Relaxed structures from a DFT study of the aqueous equilibrium [VO(H2O)5]²⁺ + H3SiO4⁻ ⇌ [VO(H3SiO4)(H2O)4]⁺ + H2O; ligand, in any protonation state: silicate

They can include metastable forms and fragments. Learned potentials proposed many of the starting structures.

A dissolved species (11 H, 9 O, 1 Si and 1 V atoms, charge +1, doublet), relaxed in B3LYP-D4 in a continuum of water:
22
pbc="F F F"
V 0.91 -0.762 -0.626
O -0.798 -0.067 -1.087
Si -2.114 0.399 -0.311
O -1.7 1.78 0.497
O -3.44 0.629 -1.239
O -2.488 -0.819 0.742
O 1.79 0.738 -1.805
O 2.703 -1.009 0.463
O 0.007 -1.839 0.882
O 0.948 0.998 0.843
O 1.223 -1.929 -1.654
H -2.342 2.235 1.063
H -3.469 1.388 -1.841
H -3.187 -0.72 1.405
H 1.904 1.578 -1.328
H 2.664 0.518 -2.171
H 3.264 -0.225 0.586
H 3.288 -1.709 0.13
H -0.945 -1.621 1.042
H 0.455 -1.855 1.744
H 1.242 0.829 1.752
H 0.086 1.463 0.916

A dissolved species (9 H, 8 O, 1 Si and 1 V atoms, charge +1, doublet), relaxed in B3LYP-D4 in a continuum of water:
19
pbc="F F F"
V 0.798 -0.958 -0.579
O 0.49 0.715 0.207
Si -0.507 1.966 0.296
O -1.945 1.391 -0.299
O -0.712 2.564 1.808
O 0.084 3.2 -0.601
O -1.151 -0.964 -1.149
O 2.337 -1.072 0.774
O 0.495 -2.927 -0.131
O 1.566 -0.828 -1.953
H -2.712 1.966 -0.436
H -1.166 2.018 2.468
H -0.276 4.091 -0.481
H -1.681 -0.159 -0.898
H -1.721 -1.748 -1.098
H 2.641 -1.903 1.176
H 2.347 -0.388 1.466
H 1.25 -3.504 0.077
H -0.136 -3.46 -0.645

A dissolved species (11 H, 9 O, 1 Si and 1 V atoms, charge +1, doublet), relaxed in B3LYP-D4 in a continuum of water:
22
pbc="F F F"
V 1.226 -0.066 -0.531
O 0.497 -0.372 1.197
Si -0.767 0.131 2.035
O -0.756 -0.237 3.627
O -0.762 1.781 1.934
O -2.09 -0.509 1.28
O 1.327 -2.145 -0.809
O 0.608 1.895 -0.394
O 1.269 0.253 -2.62
O 2.791 0.116 -0.339
O -0.904 -0.542 -1.235
H -0.894 -1.157 3.9
H -1.494 2.312 2.282
H -2.986 -0.314 1.595
H 2.03 -2.455 -1.404
H 0.497 -2.519 -1.154
H 0.168 2.274 -1.172
H 0.055 2.111 0.399
H 0.883 -0.439 -3.184
H 2.151 0.434 -2.985
H -1.294 0.019 -1.923
H -1.554 -0.57 -0.499

A dissolved species (11 H, 9 O, 1 Si and 1 V atoms, charge +1, doublet), relaxed in B3LYP-D4 in a continuum of water:
22
pbc="F F F"
V 1.08 0.457 -0.651
O -0.784 0.82 -0.73
Si -2.14 0.048 -0.389
O -2.164 -0.117 1.256
O -3.512 0.749 -0.936
O -2.035 -1.423 -1.135
O 1.335 2.233 0.442
O 0.601 -0.241 1.477
O 2.908 -0.299 0.094
O 0.672 -1.474 -1.244
O 1.713 1.036 -1.987
H -3.822 1.567 -0.519
H -2.885 -0.591 1.697
H -2.706 -2.109 -1.001
H 1.144 -2.189 -0.786
H 2.199 2.668 0.336
H 3.174 -0.012 0.984
H -0.363 -0.296 1.659
H 1.213 2.109 1.399
H -0.288 -1.716 -1.267
H 0.982 -1.08 1.781
H 3.676 -0.14 -0.48

A dissolved species with 12 outer waters (35 H, 21 O, 1 Si and 1 V atoms, charge +1, doublet), relaxed in B3LYP-D4 in a continuum of water:
58
pbc="F F F"
V 1.358 0.073 -1.294
O -0.546 0.3 -1.542
Si -1.844 -0.629 -1.362
O -2.031 -0.894 0.265
O -3.202 0.017 -1.988
O -1.537 -2.063 -2.12
O 1.409 1.862 -0.27
O 0.706 -0.78 0.688
O 3.175 -0.428 -0.394
O 1.19 -1.895 -1.903
O 2.02 0.651 -2.628
H -3.893 0.374 -1.372
H -2.882 -1.309 0.554
H -2.217 -2.76 -1.94
H 1.62 -2.573 -1.301
H 2.283 2.34 -0.344
H 3.254 -0.149 0.556
H -0.238 -1.011 0.779
H 1.193 1.837 0.701
H 0.257 -2.183 -2.045
H 1.222 -1.445 1.194
H 3.92 0.001 -0.878
O -4.973 0.896 -0.141
H -4.426 1.644 0.214
H -5.802 1.29 -0.451
O -3.681 -3.595 -1.356
H -3.48 -4.444 -0.932
H -4.086 -3.049 -0.648
O 3.76 3.114 -0.537
H 4.29 2.452 -1.034
H 4.219 3.223 0.31
O -3.209 2.801 0.685
H -3.507 3.696 0.91
H -2.523 2.91 -0.028
O 2.416 -2.394 2.141
H 2.833 -1.533 2.377
H 2.082 -2.772 2.968
O -1.272 2.922 -1.216
H -1.003 1.981 -1.37
H -0.476 3.309 -0.818
O 4.799 1.019 -2.025
H 5.638 0.823 -2.47
H 4.103 0.95 -2.705
O -1.711 1.077 2.263
H -2.238 1.8 1.855
H -1.787 0.357 1.601
O 0.889 1.802 2.364
H -0.072 1.529 2.379
H 0.925 2.672 2.789
O 3.196 0.231 2.235
H 3.94 0.683 2.66
H 2.401 0.795 2.387
O -4.566 -1.744 0.634
H -4.897 -0.835 0.452
H -4.934 -1.999 1.494
O 2.303 -3.702 -0.306
H 2.443 -3.282 0.573
H 3.186 -3.962 -0.61
